Calculated properties

Q: What does PBEsol give for the BaIrSbO6 (11-20) surface [P312] (thickness t = 5.3 Å)?
A: The total magnetic moment per atom is 0.00 μB/atom.

Q: What does MS0 give for the (11-20) surface of BaCoF6 [R-3m] (10.9 Å film)?
A: The total magnetic moment per atom is 0.62 μB/atom.

Q: What does PBEsol+U give for RbKNaCuF6 [F-43m]?
A: The total magnetic moment per atom is 0.20 μB/atom.

Q: What does HSE06 give for the GdHg (110) surface [Pm-3m] (thickness t = 10.4 Å)?
A: The total magnetic moment per atom is 3.93 μB/atom.

Q: What does PBEsol give for Mn2IrRh2PtAl2 [P-4m2]?
A: The total magnetic moment per atom is 1.11 μB/atom.

Task: estimate the HSE06 result for a slab cut parallel to the (0001) plane of TiZn3 (ca. 8 Å thick, outermost zinc exchanged for cadmium).
Answer: total magnetic moment per atom 0.28 μB/atom

Q: What does r2SCAN give for the (10-10) surface of LiTiTe2 [P-3m1] (10.1 Å film)?
A: The total magnetic moment per atom is 0.25 μB/atom.

Task: estimate the r2SCAN result for the Co2Pt4Ni3 (100) surface [C2/m] (thickness t = 12.2 Å).
Answer: total magnetic moment per atom 0.91 μB/atom

Q: What does r2SCAN+D3(BJ) give for MgCu2Zn3O6 [P31m]?
A: The total magnetic moment per atom is 0.17 μB/atom.

Q: What does r2SCAN give for V2MnPd6 [C2/m]?
A: The total magnetic moment per atom is 0.75 μB/atom.

Task: estimate the r2SCAN result for the Ti4VFe5 (110) surface [P4/mmm] (thickness t = 8.2 Å) (remark: doubtful).
Answer: total magnetic moment per atom 0.31 μB/atom

Q: What does PBEsol give for the (10-11) surface of UHg2 [P6/mmm] (9.8 Å film)?
A: The total magnetic moment per atom is 0.56 μB/atom.

Q: What does r2SCAN give for NiCO5 [P1] (remark: doubtful: the run may have ended in a false, metastable or unconverged electronic or spin state)?
A: The total magnetic moment per atom is 0.29 μB/atom.

Q: What does HSE06 give for Mo3MnRu2 [P4/mmm]?
A: The total magnetic moment per atom is 0.62 μB/atom.

Q: What does r2SCAN give for TiFe2Ga [Fm-3m] (remark: doubtful)?
A: The total magnetic moment per atom is 0.93 μB/atom.

Q: What does HSE12 give for the FeCo4Ni (11-20) surface [P3m1] (thickness t = 7.4 Å) (remark: doubtful: the cells may differ in a second way, such as a distortion that only some of them made, so their differences needn't come from the stated change)?
A: The total magnetic moment per atom is 2.06 μB/atom.